formula, space group, case, functional, calculated band gap [eV], measured
tetragonal GaGe2Sb (110), I-42d, 8.4 Å thick film, GGA-PBEsol, 0.00, -
Y2O2Cl5, Cmmm, -, HSE06 hybrid DFT, 0.00, -
orthorhombic Cd2HgS3 (cadmium mercury sulfide), Cmc2_1, "(010)-oriented surface, 7.2 Å thick film", GGA-PBEsol, 1.25, -
tetragonal K3OBr (100), P4/mbm, 10.9 Å thick film, r2SCAN+D3(BJ)-ATM, 0.89, -
Cu2PSe4, I-42m, -, GGA-PBEsol, 0.00, -
orthorhombic ordered GaP0.2As0.8 (100), Imm2, 6.0 Å thick film, GGA-PBEsol, 0.17, "bulk GaP0.2As0.8 (alloy, F-43m): band gap 1.65 eV (300 K, direct, electroreflectance)"
hexagonal Mg-Y-Pt-Al compound Mg3Y3Pt2Al (10-10), P-62m, 19.3 Å thick film, r2SCAN meta-GGA, 0.00, -
rhombohedral AlNbC2 (aluminum niobium carbide), R-3m, "(11-20)-oriented surface, 4.7 Å thick film", GGA-PBEsol, 0.00, -